Within DFT-PBE, WTiN2 in P-3m1 is found to have a lattice constant a of 2.855 angstrom, a c lattice constant of 5.635 angstrom, a crystal density of 10.84 g/cc, an average nearest-neighbor distance of 2.156 angstrom and a closest atom–atom distance of 2.143 angstrom.
A neutral Te-on-Se antisite (TeSe) in WNbSe<sub>2</sub>Te<sub>2</sub> in P-6m2, No. 187 (supercell of 24 atoms) was studied in DFT (LDA) (remark: doubtful), where its electronic density of states near the Fermi level (within about 0.4 eV) equals 0.502 states/eV per atom.
The (0 0 1) face of GaLuO<sub>3</sub> in C2/m, No. 12 (11.9-Å-thick slab) was studied in PBE+D3(BJ), where its ionization energy equals 6.47 eV.
Within PET-OMat-S (machine-learned potential), a neutral Al-on-In antisite (next to 4 P) in In3Al3P4As2 in Cm (36-atom cell, from the pure elements) is found to have a formation energy E<sub>f</sub> of -0.76 eV.